Simulation summary

compound, system, theory, remark, charge transition level (CTL) +6/+4 with the β-Ga2O3 VBM set to zero [eV]
O vacancy with added S near the interface of amorphous Al2O3 on β-Ga2O3(-201), 1.1 Å into the amorphous Al2O3 from interface 1, HSE06, one site in one model; the passivant doesn't stay bonded at the defect; includes a wider rearrangement of the stack; its depth differs with its charge; this method missed its lab check, 1.86